Calculated properties

Task: estimate the LDA result for the Ti_Sb defect in ScNa₂SbTe₄ (P2/m, No. 10) (substitution level 1/4) (remark: doubtful).
Answer: calculated widest gap in the density of states around EF 0.727 eV and calculated HOMO-LUMO gap 0.000 eV

Task: estimate the r2SCAN result for IrSr₃O₆ (P2₁/c, No. 14) (remark: not the ground state).
Answer: unit-cell edge length a 5.816 Å, b-axis lattice constant 6.057 Å and c 10.13 Å

Q: What does HSE03 give for the Cu₂NiRu(112̄0) surface (R3m, No. 160) (3.9 Å thick film) (remark: doubtful: the cells may be in different spin or electronic states, so their differences needn't come from the stated change)?
A: The electron work function is 4.13 eV.

Q: What does r2SCAN give for cubic perovskite NbBaO₃ (Pm3̄m, No. 221)?
A: The electronic density of states near the Fermi level (within about 0.4 eV) is 0.255 states/eV per atom.

Task: estimate the DSH result for the Hg_Cd defect (site 2 of 2) in Cd₃BeS₄ (I4̄2m, No. 121) (substitution level 1/12).
Answer: calculated widest gap in the density of states around EF 3.050 eV and calculated HOMO-LUMO gap 3.050 eV

Q: What does HSE06+D3 give for a sheet of TiHfS₄ (C2/m, No. 12) (number of layers: 4)?
A: The electron affinity is 5.44 eV.

Q: What does r2SCAN+rVV10 give for the Ni_Bi defect in TaBiBa₂O₆ (C2/m, No. 12) (substitution level 1/4)?
A: The substitution energy is 0.96 eV.

Task: estimate the PET-OMat-S+D3(BJ) (machine-learned potential) result for Cs2Rb2AgAuP2 (C2).
Answer: GH 7.04 GPa, E_VRH 18.94 GPa, highest Γ-point phonon frequency of the simulation cell 294.2 cm⁻¹, mixing enthalpy with respect to Ama2 CsRbAuP and Ama2 CsRbAgP -2.367 meV atom⁻¹, Voigt-Reuss-Hill Poisson ratio ν_VRH 0.344 and longitudinal sound speed in the polycrystalline material 2.393 km s⁻¹